Computed values

Compound  Symmetry  System  Functional  Remark  Defect formation enthalpy ΔH_f [eV]
FeWNb₁₄  P4/mmm  neutral iron-on-niobium antisite defect (site 1 of 5), pure-element reservoirs, 32-atom supercell  DFT-HSE06  doubtful: it includes the strain energy of another functional's geometry  1.52
V2CoGa  P4/mmm  neutral Co-on-Ga antisite, 32-atom cell, from the pure elements  DFT-HSE06  doubtful: it includes the strain energy of another functional's geometry  0.93
MnCs₃I₅  I4/mcm  neutral vacant cesium site (11-fold site), pure-element reservoirs, 36-atom supercell  DFT-PBEsol  -  3.80
Ga₂AuPdSr  Cmme  neutral gold-on-gallium antisite defect (4-fold site), pure-element reservoirs, 30-atom supercell  DFT-PBEsol  -  0.30